First-principles data

Within RPBE//rev-vdW-DF2, cleavage of oxygen from surface-bound WO₂F₂, with WOF₂ and O both staying adsorbed, on tetragonal WSi₂(112) terminated by silicon is found to have an activation barrier from the adsorbed reactant of 1.38 eV and an energy of the transition state relative to the gas-phase reactant of -0.42 eV.
the aqueous cleavage of the Si-O bond of Si(OH)2-O in the ring Si(OH)2O(Si(OH)2O) (a cluster model of strained SiO2) by HF with H3O⁺ (associative reaction path, 1 M etchant as a preformed complex, 3 added explicit waters) was studied in ωB97M-V/C-PCM//B3LYP-D4 (remark: this method missed its lab check; the change with temperature is unreliable), where its log10 of the Eyring rate per bond in s⁻¹ (80 °C, 1 mol/L of preassociated etchant) equals 6.7.
Within r²SCAN+rVV10, a freestanding polar orthorhombic (Pmn2_1) HfO₂ (100) slab with 5 cation layers (Miller indices referred to a 3.4 × 5.1 × 3.8 Å cell, clean surface) (remark: not checked against measurements) is found to have a mean bond length in cation layer 1 (counted from the surface, mean of both faces) of 2.046 Å, a mean bond length in cation layer 2 (counted from the surface, mean of both faces) of 2.140 Å and a mean bond length in cation layer 3 (counted from the surface, mean of both faces) of 2.117 Å.
the aqueous equilibrium [MoO2(HPO4)(OH)(H2O)2]⁻ ⇌ [MoO2(PO4)(OH)(H2O)]²⁻ + H2O + H⁺ (ligand, in any protonation state: phosphate) was studied in DLPNO-CCSD(T)/CBS//B3LYP-D4 plus ωB97M-V/SMD solvation with no outer waters and a literature proton hydration energy (remark: the same calculation in ωB97M-V/SMD missed its lab check; the method's mean absolute error on like measurements is 4.4 log units), where its pKa at 25 °C equals 5.9.
Ir_4 on a bare (110)-oriented rutile TiO₂ substrate (lowest-energy isomer identified, without surface reaction) was studied in r²SCAN+rVV10 (remark: this method missed its lab check; depends on the slab's thickness), where its binding energy per atom against isolated adatoms (positive if bound) equals 2.17 eV, its energy to detach one atom as an isolated adatom equals 3.33 eV, its energy per atom relative to the bulk metal equals 2.74 eV, its binding energy per atom against free atoms (positive if bound) equals 4.84 eV and its energy to split into adsorbed clusters of 2 and 2 atoms equals 3.41 eV.
adsorbed SiH₄ on clean In₀.₅Ga₀.₅As(110) (undissociated, 0.69 molecules/nm²) was studied in r²SCAN+rVV10 (remark: this method missed its lab check; the alloy is an ordered stand-in), where its adsorption energy (negative if bound) equals -0.35 eV.
SiCl₂SiCl₃ adsorbed on the Si-terminated C54-TiSi₂(111) surface precovered with 8.8 Si atoms/nm² (1.36 nm² surface supercell) was studied in rev-vdW-DF2 (remark: this method missed its lab check on clean surfaces), where its formation energy (against HCl(g), SiH4(g) and H2(g)) equals -4.95 eV and its change in adsorption energy from the clean surface (positive if weaker) equals 0.22 eV.
Random substitution of rhodium by fluorine in RhAl (#221) (Rh-site fraction 6%, overall site fraction 2.8/100) was studied in DFT (PBEsol) (remark: many defects may have changed form on relaxing), where its density of states at the Fermi level equals 0.20 states/(eV atom).
the scandium adatom on a (001)-oriented, Sc/Si-terminated surface of CrB-structure ScSi (ideal bulk termination) was studied in r2SCAN meta-GGA (remark: not checked against measurements; may include the magnetism of the slab's underside; uses lower magnetic states in which it wasn't relaxed), where its Vineyard attempt frequency (across [100]) equals 23 THz and its magnitude of the saddle's imaginary frequency (across [100]) equals 1.7 THz.
One impact of a neutral 8 eV He atom on bare W(100) slab (incident along the normal, on a line that passes 1.36 Å from W at the top and 1.23 Å from W 1.5 Å below the top, slab at 0 K, at the moment of the greatest force on the projectile) was studied in r²SCAN+rVV10 on r²SCAN geometries (remark: not checked against measurements; one trajectory, not a mean), where its potential energy (relative to the slab at rest and the projectile far away) equals 6.34 eV.
Within ωB97M-V//ωB97X-D3(BJ), gaseous MoCp2Me2⁻ (anion of: bis(cyclopentadienyl)dimethylmolybdenum) is found to have a ground-state spin multiplicity of 2.
The reaction Ru(C5H5)* + H2 → RuH* + CpH on TiN(111), with a full layer of O in the places of the next N, and H on one O in three, carrying the product of O-H* + RuCp2 → O-Ru(C5H5)* + CpH (0.93 nm² cell) was studied in RPBE//r²SCAN+rVV10 (remark: not checked against measurements; a higher saddle may lie on the way; an unconfirmed saddle; its electronic state is in doubt; the saddle covers only an earlier part of the step), where its activation barrier (from the adsorbed state) equals 2.33 eV and its transition-state energy (relative to the separated reactants) equals 2.34 eV.
A Zn atom (bonded to 4 O and 1 H; to 4 O without the defect; 1.99 Å from the defect) at interstitial H (charge -1; as H on metal; nearest metals Ga at 1.7 Å, Zn at 2.0 Å, Zn at 2.4 Å, Zn at 2.8 Å and Zn at 3.2 Å) in amorphous oxide with a metal composition of In:Ga:Zn = 2:1:3 was studied in r2SCAN meta-GGA (remark: such values missed their lab check; a learned potential made the glass; usually not the lowest form at this charge), where its quadrupole coupling C_Q of ⁶⁷Zn equals 18.8 MHz and its field-gradient asymmetry η equals 0.54.
the gas-phase dissociative ionization e⁻ + VO(OMe)3 → VO(OMe)2⁺ + OCH3 + 2 e⁻ was studied in PBE0-D3(BJ)//ωB97X-D3(BJ) (remark: not checked against measurements), where its thermochemical threshold energy at 0 K equals 11.57 eV.
Within r²SCAN + spin-orbit coupling + a Boltzmann size-effect model, B2 MgAg (orientation-averaged, single crystal, diffuse surface scattering (p = 0)) (remark: not checked against measurements; its bulk resistivity comes from a calculation that missed its lab check) is found to have a square-wire resistivity at 295 K (5 nm wide) of 22.1 μΩ cm, a square-wire resistivity at 295 K (10 nm wide) of 12.9 μΩ cm, a square-wire resistivity at 295 K (20 nm wide) of 8.27 μΩ cm and a square-wire resistivity at 295 K (50 nm wide) of 5.45 μΩ cm.
The reaction Al(Me2amd)2* + F* + H(Me2amd)(g) → Al(Me2amd)3* + HF(g) (Me2amd = N,N'-dimethylacetamidinate) at a top Al atom (originally bonded to 2 O and 2 F) on a-Al₂O₃ with 7.2 F/nm² (surface unit cell of 1.11 nm²) was studied in HSE06-D3(BJ)//r²SCAN+rVV10 (remark: not checked against measurements; crowded by its periodic images; one patch of a glass that a learned potential made; the surface is metastable, as it has a lower form), where its reaction energy of the ligand's uptake equals 0.68 eV.
Within r²SCAN+rVV10, a single Pd adatom on freestanding graphene with a trivacancy (V3) (remark: this method missed its lab check) is found to have a binding energy (at its deepest site, against the free atom, positive if bound) of 6.12 eV, an energy relative to bulk Pd (at its deepest site) of -1.69 eV and an energy relative to an adatom on the pristine sheet (at its deepest site) of -4.61 eV.
Within r2SCAN meta-GGA, tetragonal (P42/nmc) ZrO2 with Ce on 25% of the cation sites (stress-free, one quasi-random Zr24Ce8O64 cell) is found to have a shortest edge of the pseudocubic cell of 5.182 Å, a middle edge of the pseudocubic cell of 5.189 Å and a longest edge of the pseudocubic cell of 5.294 Å.
SiCl3CH3 adsorbed on Co/Si-terminated CoSi(100) was studied in rev-vdW-DF2 (remark: an adsorbed state has a lower form, perhaps behind a barrier), where its zero-point energy change on adsorption equals 0.02 eV, its net Bader charge on the adsorbate equals -0.01 e, its work function change on adsorption (one adsorbate per 1.17 nm²) equals -0.37 eV and its highest harmonic wavenumber of the adsorbate equals 3031 cm-1.
the CH₃OH/Pt(111) adsorption system was studied in detailed balance with unit sticking on rev-vdW-DF2 (remark: this method missed its lab check on binding energies), where its log10 of the desorption rate constant in s⁻¹ (200 °C) equals 10.5, its log10 of the desorption rate constant in s⁻¹ (300 °C) equals 11.4 and its log10 of the desorption rate constant in s⁻¹ (400 °C) equals 11.9.
Within HSE06 on r²SCAN geometries, an O atom (bonded to 2 In and 1 Ga at 1.88 to 2.17 Å) in amorphous oxide with a metal composition of In:Ga:Zn = 4:2:3 (no defects, quench #4) (remark: such values missed their lab check; a learned potential made the glass) is found to have a quadrupole coupling C_Q of ¹⁷O of 4.34 MHz.
interstitial H in amorphous In-Zn-O with an In/Zn atomic ratio of 2/1 (sample-averaged value) was studied in HISS + transition-state theory with r²SCAN prefactors (remark: a learned potential made the glass; the activation energy is too high, to judge by measurements), where its log10 of the defect's diffusivity in cm²/s (charge +1, at 100 °C) equals -19.9, its log10 of the defect's diffusivity in cm²/s (charge +1, at 200 °C) equals -16.0, its log10 of the defect's diffusivity in cm²/s (charge +1, at 300 °C) equals -13.4 and its log10 of the defect's diffusivity in cm²/s (charge +1, at 400 °C) equals -11.6.
A Cl atom (in Cl3Si; bonded to Si; one of 2 alike) of reacted SiCl4 (split into Cl3Si (on Al and N) and Cl (on Al)) on bare AlN(10-10) (coverage 1.08 per nm²) was studied in HSE06 ΔSCF on r²SCAN+rVV10 geometries (remark: not checked against measurements; other products may be lower), where its core-level Cl 2p3/2 binding-energy shift (relative to Cl bonded to Si in gaseous SiCl4) equals -1.83 eV.
Within transition-state theory on rev-vdW-DF2//r²SCAN+rVV10, the reaction Hf(OtBu)4 → C16H35HfO4* + H* (by C-H scission; Hf(OtBu)4 = tetrakis(tert-butoxo)hafnium) at a full inhibitor layer of 3-hexyne (bound by hexyne → C6H9* + ½ H2; 2.7 per nm²), less one molecule per cell, on bare copper(111) (10 Pa gas pressure, 1.48 nm² cell) (remark: not checked against measurements; the inhibitors move aside, over an unknown barrier; with estimated vibrations) is found to have a Arrhenius activation energy of the reaction from the adsorbed state (250 °C) of 1.67 eV, a log10 of the rate constant of the reaction from the adsorbed state in s⁻¹ (250 °C) of -4.5, a log10 of the reverse rate constant in s⁻¹ (250 °C) of 5.1 and a log10 of the reaction probability per collision (250 °C) of -18.1.
Within scalar-relativistic r²SCAN, a pair of neutral Cl and Re atoms in vacuum (head-on approach along the lowest potential curve found, at the stated c.m. energy) (remark: not checked against measurements) is found to have a distance of closest approach (at 300 eV) of 0.827 Å, a distance of closest approach (at 1000 eV) of 0.592 Å and a distance of closest approach (at 3000 eV) of 0.4191 Å.
oxygen vacancy with incorporated sulfur near the interface between amorphous HfO₂ and the amorphous In₃GaZn₂O₈ beneath it (0.5 Å into the a-In₃GaZn₂O₈ from interface 1) was studied in HSE06 hybrid DFT (remark: one site in one model; this method missed its lab check), where its isotropic S-33 hyperfine coupling of the atom with the most spin (charge state +3) equals 51.3 MHz.
Pd at an interstitial site in B-Ta₂O₅ (chemical potentials referenced to the elemental phases) was studied in r²SCAN with HSE06 band edges (remark: a lower state may be missing; not checked against measurements), where its formation energy with Fermi level in mid gap equals 1.98 eV and its most stable charge with Fermi level in mid gap equals 2 e.
the gas-phase reaction Hf(NMe2)3(SH) → Hf(NMe2)3 + SH was studied in CCSD(T)//PBE0-D3(BJ) (remark: not checked against measurements), where its bond dissociation enthalpy at 298 K equals 421.4 kJ/mol.
Within DFT (PBEsol), α-PbO2-type TiO2 with 1 Ba for Ti and 2 F for O in 16 formula units (lowest arrangement found, stress-free) (remark: the same calculation in r2SCAN+rVV10 missed its lab check; the rutile cell is partly reconstructed; the rutile cell can't hold a distortion that may lower it; the α-PbO2-type cell is partly reconstructed; these methods wrongly put other TiO2 phases below rutile; the α-PbO2-type cell's phonons weren't tested) is found to have an energy relative to the rutile phase of -62.8 meV per formula unit.
a free-standing fluorite (Fm-3m) CeO₂(100) slab with 6 cation layers (1 NH₃ adsorbed on each surface per 29 Å² cell) was studied in r²SCAN+rVV10 (remark: not checked against measurements), where its mean bond length of OH bound to 2 cations (at the surface) equals 2.40 Å and its mean Bader charge of OH bound to 2 cations (at the surface) equals -0.66 e.
Within r2SCAN meta-GGA, interstitial F in cubic BAs (F-43m) (remark: the spin is unsure; a lower state may be missing) is found to have a unpaired electrons (charge +1) of 0.0, a unpaired electrons (charge 0) of 1, a unpaired electrons (charge -1) of 0.0 and a local moment on the F atom (charge 0, in its PAW sphere) of 0.04 μB.
Within r²SCAN+rVV10, the ligand transfer F* + Hacac → acac* + HF, which hands acac to a top Hf atom (originally bonded to 6 F) on HfF₄(100) (surface unit cell of 1.52 nm²) is found to have a Bader charge of the reacting Hf atom at the transition state of 2.92 e, a Bader charge of the reacting F atom at the transition state of -0.72 e and a Bader charge of the reacting H atom at the transition state of 0.69 e.